DFT results

N5 Nb2 Ta1 Ti2 [P3m1], constrained to the TaNb2V2N5 lattice by BEEF-vdW → density of states within about 0.2 eV of the Fermi level 0.501 states/eV per atom
Ge1 Nb1 Ta1 [Fmmm], -1% uniaxial deformation along [001] by WC → density of states within about 0.2 eV of the Fermi level 0.625 states/eV per atom
Ba1 Y1 [P6_3/mmc] by r2SCAN → density of states within about 0.2 eV of the Fermi level 1.630 states/eV per atom, Drude plasma energy (mean over directions) 2.872 eV, Drude plasma energy (in the basal plane) 2.994 eV, Drude plasma energy (along c) 2.611 eV, resistivity times mean free path, ρλ (mean over directions) 17.88 10⁻¹⁶ Ω m², resistivity times mean free path, ρλ (in the basal plane) 16.74 10⁻¹⁶ Ω m²
Ag3 Au3 O4 [R-3m] by MN15-L → density of states within about 0.2 eV of the Fermi level 0.639 states/eV per atom
Si6 Ta1 V2 [C222] by MS-PBEl → density of states within about 0.2 eV of the Fermi level 0.465 states/eV per atom
TiPtS3Te [P3m1] by v2-sregTM → density of states within about 0.2 eV of the Fermi level 0.396 states/eV per atom
Bi2 P1 S1 [R-3m] by WC → density of states within about 0.2 eV of the Fermi level 0.423 states/eV per atom, mean Fermi velocity 9.015 10⁵ m/s
Ba1 Cu1 Ir2 [R3m] by r2SCAN+SOC → density of states within about 0.2 eV of the Fermi level 1.019 states/eV per atom, mean Fermi velocity 2.427 10⁵ m/s